First-principles data

DFT (PBEsol) run on beta-W-type Nb3In, substitutional Ta on the In site, 1 in every 8 substituted finished: substitution energy = -0.59 eV
DFT (LDA) run on monoclinic Bi8 Se3 (No. 12), substitutional Cl on the Se site (6-fold site), 1 in every 9 substituted (remark: doubtful: it includes the strain energy of another functional's geometry) finished: substitution energy = -0.46 eV
DFT (PBEsol) run on tetragonal Al4 Co1 Pt1 Ru2 (No. 123), substitutional Fe on the Ru site (site 1 of 2), 1 in every 8 substituted finished: substitution energy = 0.61 eV
SCAN+rVV10 run on chalcopyrite copper aluminum disulfide, substitutional Fe on the Cu site, 1 in every 8 substituted (remark: doubtful: it includes the strain energy of another functional's geometry) finished: substitution energy = 0.74 eV